Calculated properties

Formula; Space group; System; Method; Calculated VBM–CBM gap [eV]
Al3NP2; P3m1; under biaxial strain of +1.5% in the (0001) plane; B3LYP; 1.5
Al3As2Sb; Cm; under biaxial strain of +3% in the (001) plane; GW (G0W0 from PBE); 1.6
In4P3Sb; Cm; -; PBE; 0.0
Cu6Hg3As4S12; R3; -1.5% uniaxial strain along [0001]; r2SCAN0; 2.2